DFT results

We ran r2SCANh on PdZn$_8$Ca$_7$O$_{16}$ (Pmn2$_1$, no. 31) and found that its E$_f$ is -2.2 eV atom⁻¹. When SnPt$_3$Rh$_6$ (R$\bar{3}$m, no. 166) is calculated with DFT (r2SCAN), the E$_f$ is -0.1 eV atom⁻¹. We ran r2SCANh on Ca4SiTe2 (I-42d) and found that its E$_f$ is -1.3 eV atom⁻¹. When Cu$_3$Pt$_2$Na (Cmmm, no. 65) is calculated with DFT (r2SCAN), the E$_f$ is -0.1 eV atom⁻¹. When Mg$_4$K$_3$CsF$_{12}$ (Cmcm, no. 63) is calculated with DFT (r2SCAN), the E$_f$ is -3.5 eV atom⁻¹. When TlHg$_5$K$_9$Te$_5$ (I$\bar{4}$, no. 82) is calculated with DFT (r2SCAN), the E$_f$ is -0.8 eV atom⁻¹. We ran r2SCAN+rVV10 on Ag$_2$S$_3$ (C2/c, no. 15) and found that its E$_f$ is 0.0 eV atom⁻¹. When Ca$_{10}$As$_6$O$_{26}$ (P$\bar{3}$, no. 147) is calculated with hybrid DFT (HSE06), the E$_f$ is -2.3 eV atom⁻¹. We ran hybrid DFT (HSE06) on Ge3Si3AsN7 (P31c) and found that its E$_f$ is -0.5 eV atom⁻¹. We ran SCAN on Zn$_4$Ba$_4$Ge$_{19}$ (R3c, no. 161) and found that its E$_f$ is -0.3 eV atom⁻¹. We ran DFT (r2SCAN) on MnTiO4 (Cmmm) and found that its E$_f$ is -2.6 eV atom⁻¹. When CdPbTeO$_6$ (P321, no. 150) is calculated with DFT (r2SCAN), the E$_f$ is -1.1 eV atom⁻¹. When Ta2SbSe2 (P21/m) is calculated with r2SCAN+rVV10, the E$_f$ is -0.6 eV atom⁻¹. When Bi$_5$Sb$_3$O$_{16}$ (P$\bar{1}$, no. 2) is calculated with hybrid DFT (HSE06), the E$_f$ is -1.2 eV atom⁻¹. When Cd15Ga16SnO16N16 (P1) is calculated with hybrid DFT (HSE06), the E$_f$ is -0.8 eV atom⁻¹. When Be$_2$Zn$_2$SeS$_3$ (P2$_1$, no. 4) is calculated with r2SCAN+rVV10, the E$_f$ is -1.0 eV atom⁻¹. When ZnPd$_2$Ba$_2$ (Immm, no. 71) is calculated with DFT (r2SCAN), the E$_f$ is -0.5 eV atom⁻¹. We ran DFT (r2SCAN) on MgCuAs (P4/nmm) and found that its E$_f$ is -0.4 eV atom⁻¹. When ThTaN3 (Pnma) is calculated with DFT (r2SCAN), the E$_f$ is -1.7 eV atom⁻¹. When Ho3Ni6Si2 (Im-3m) is calculated with DFT (r2SCAN), the E$_f$ is -0.7 eV atom⁻¹. When PtRhCo$_2$ (P2/m, no. 10) is calculated with DFT (r2SCAN), the E$_f$ is -0.1 eV atom⁻¹. We ran r2SCAN+U on LiNd$_3$CuHfS$_4$O$_{28}$Te$_4$ (P1, no. 1) and found that its E$_f$ is -2.1 eV atom⁻¹. We ran r2SCAN+rVV10 on Pd$_2$Te$_3$S (P6$_3$mc, no. 186) and found that its E$_f$ is -0.3 eV atom⁻¹. When TiZrC$_2$ (R$\bar{3}$m, no. 166) is calculated with DFT (LDA), the E$_f$ is -0.9 eV atom⁻¹.